Computed values

Ti₂LaNaO₆ (R32); hybrid DFT (HSE06); formation energy: -3.16 eV/atom
Sn₄NiCs₄ (C2/c); DFT (r2SCAN); net magnetic moment: 0.00 μB/atom
pyrochlore AgSbO₃; r2SCAN+rVV10; net magnetic moment: 0.00 μB/atom
WVNaCl₆ (P312); r2SCAN+U; largest atomic moment: 2.42 μB; magnetisation: 0.00 T
PtK₂P₂ (Cmcm); DFT (r2SCAN); volume: 25.9 Å³/atom
WNb₂TaSe₂ (P4mm); the learned potential PET-MAD, at its own relaxed structure and not DFT's; volume, as a learned potential alone relaxes it: 19.05 Å³ per atom; formation energy, as a learned potential alone relaxes it: -0.545 eV per atom; energy above rivals, as a learned potential alone relaxes it: 93 meV per atom
PbTlBr₃ (Cmcm); r2SCAN+rVV10; volume: 33.9 Å³/atom
Na₂KSb (Fm3̄m); AFQMC on cohesion (with the RPA's size correction); cohesive energy by AFQMC: 2.03 eV per atom; share of the cohesive energy that comes from correlation: 50 %
alpha-SnCsI₃; hybrid DFT (HSE06); computed band gap: 0.76 eV
GeTa2O6 (Pmn21); hybrid DFT (HSE06); computed band gap: 2.40 eV
HgBi₂F₈ (C2/m); DFT (r2SCAN); formation energy: -2.31 eV/atom
Zr2BiTe (P-6m2); DFT (r2SCAN); net magnetic moment: 0.00 μB/atom
gaspéite (NiCO₃); r2SCAN+U; largest altermagnetic splitting: 0.46 eV; mean altermagnetic splitting: 0.050 eV; lead of the best altermagnetic order over the best other: 1.8 meV per magnetic atom
KCrAs (P4/nmm); r2SCAN+rVV10; volume: 24.3 Å³/atom
La5Mg3 (Cmmm); DFT (PBE); shear modulus: 12 GPa; Young's modulus: 32 GPa
HfUO₄ (R3̄m); r2SCAN+U (remark: the magnetic order is undecided); largest atomic moment: 1.70 μB; magnetisation: 0.32 T; lead of parallel spins over the best other order: 0.0 meV per magnetic atom